Simulation summary

| Formula | Space group | Method | Result |
|---|---|---|---|
| rhombohedral Rb2V3MoF12 | R-3m | r2SCAN+U | total magnetic moment per atom 0.61 μB/atom |
| monoclinic ZnInAlTe2Se2 | C2 | HSE06 hybrid DFT | computed smallest direct band-gap energy Eg,dir 1.88 eV; computed SOC-corrected band gap 1.74 eV; computed smallest direct gap including spin–orbit coupling (SOC) 1.74 eV |